Im-3m Na(110) on R-3m KErS2(10-14)
functional: r2SCAN+rVV10
closest atomic contact across the interface: 2.85 Å
interface dipole Δ: 0.506 eV

AlGaAs2 (100) [zincblende (110)] with a Sr2Nb5O9 (001) overlayer
functional: r2SCAN+rVV10
closest atomic contact across the interface: 1.81 Å
interface dipole Δ: -2.54 eV

BiNbO4 (010) with an Au (111) overlayer
functional: r2SCAN+rVV10
closest atomic contact across the interface: 3.18 Å
interface dipole Δ: 0.898 eV

MgSc2S4 (110) with a cubic ZnS (110) overlayer
functional: r2SCAN+rVV10
closest atomic contact across the interface: 2.28 Å

Pnnm Pd2B(010) on F-43m GaSb(110)
functional: r2SCAN+rVV10
closest atomic contact across the interface: 2.38 Å
interface dipole Δ: 0.0286 eV

CaTa4O11 (11-20) with a Cd (10-10) overlayer, coincidence cell 3
functional: r2SCAN+rVV10
closest atomic contact across the interface: 2.24 Å

P4/mbm Hf3Ge2(110) on Immm CsS(101)
functional: r2SCAN+rVV10
closest atomic contact across the interface: 2.61 Å
interface dipole Δ: 3.26 eV

Pnma PdSi(101) on C2/m Ni3Sn4(100), fit 3
functional: r2SCAN+rVV10
closest atomic contact across the interface: 2.17 Å

AlAs (110) with a ScAl3 (110) overlayer
functional: r2SCAN+rVV10
closest atomic contact across the interface: 2.62 Å
interface dipole Δ: -1.25 eV

CaGeN2 (110) with a TaP (001) overlayer
functional: r2SCAN+rVV10
closest atomic contact across the interface: 1.95 Å
interface dipole Δ: 1.82 eV

CuAlTe2 (110) with a HoHg (110) overlayer
functional: r2SCAN+rVV10
closest atomic contact across the interface: 2.59 Å
interface dipole Δ: -0.617 eV

tetragonal HfO2 (100) with a Ta3B2 (110) overlayer
functional: r2SCAN+rVV10
closest atomic contact across the interface: 1.98 Å
interface dipole Δ: 2.12 eV

Pnma Ni3B(011) on Pca21 ZrO2(100)
functional: r2SCAN+rVV10
closest atomic contact across the interface: 1.90 Å
interface dipole Δ: 0.248 eV

Fm-3m Al(110) on P63/m Si3N4(10-10), fit 3
functional: r2SCAN+rVV10
closest atomic contact across the interface: 1.98 Å
interface dipole Δ: -0.307 eV

hexagonal BN (0001) with a ScS (100) overlayer
functional: r2SCAN+rVV10
closest atomic contact across the interface: 3.42 Å
interface dipole Δ: 0.262 eV

Fm-3m Pd(100) on P63mc InN(10-10), fit 3
functional: r2SCAN+rVV10
closest atomic contact across the interface: 2.06 Å
interface dipole Δ: 0.398 eV

δ-NbN (100) with a VP (10-10) overlayer
functional: r2SCAN+rVV10
closest atomic contact across the interface: 2.48 Å
ΔΦ (VP relative to NbN): 1.70 eV

Cu2O (110) with a RbLuSe2 (10-14) overlayer
functional: r2SCAN+rVV10
closest atomic contact across the interface: 2.20 Å
interface dipole Δ: -0.848 eV

B6P (01-12) with a bcc W (110) overlayer
functional: r2SCAN+rVV10
closest atomic contact across the interface: 2.17 Å
interface dipole Δ: 0.434 eV

Ta3I7 (001) with a LiPb (10-11) overlayer
functional: r2SCAN+rVV10
closest atomic contact across the interface: 2.79 Å
interface dipole Δ: -1.93 eV

Fm-3m Pt(111) on R-3m Bi2GeTe4(0001)
functional: r2SCAN+rVV10
closest atomic contact across the interface: 2.53 Å
interface dipole Δ: 1.16 eV

LaSb5O12 (10-14) with a V (110) overlayer
functional: r2SCAN+rVV10
closest atomic contact across the interface: 1.84 Å

HfPdSn (110) with an Ag (100) overlayer, coincidence cell 2
functional: r2SCAN+rVV10
closest atomic contact across the interface: 2.66 Å
interface dipole Δ: -0.00648 eV

Fm-3m TiN(100) on R-3m GaGeTe(0001)
functional: r2SCAN+rVV10
closest atomic contact across the interface: 3.23 Å
interface dipole Δ: -1.07 eV

GeS (100) with a δ-NbN (100) overlayer
functional: r2SCAN+rVV10
closest atomic contact across the interface: 2.76 Å
interface dipole Δ: -0.641 eV

Ag3PSe4 (010) with an AlB2-type YSi2 (11-20) overlayer
functional: r2SCAN+rVV10
closest atomic contact across the interface: 2.56 Å
interface dipole Δ: -1.30 eV

LaRhO3 (100) with a Ta (110) overlayer, coincidence cell 2
functional: r2SCAN+rVV10
closest atomic contact across the interface: 2.03 Å
interface dipole Δ: 0.477 eV

Gd3GaO6 (110) with a Mo (110) overlayer
functional: r2SCAN+rVV10
closest atomic contact across the interface: 2.07 Å
interface dipole Δ: 2.14 eV

Fm-3m Au(111) on Ima2 Ca2Al2O5(010)
functional: r2SCAN+rVV10
closest atomic contact across the interface: 2.18 Å
interface dipole Δ: 0.515 eV

NaCl (110) with a Mn2Au (001) overlayer
functional: r2SCAN+rVV10
closest atomic contact across the interface: 2.66 Å
interface dipole Δ: 0.882 eV

CdZnTe2 (100) [zincblende (110)] with a TmTl (110) overlayer
functional: r2SCAN+rVV10
closest atomic contact across the interface: 2.82 Å
interface dipole Δ: -0.183 eV

P212121 As2O5(100) on F-43m InP(100)
functional: r2SCAN+rVV10
closest atomic contact across the interface: 1.50 Å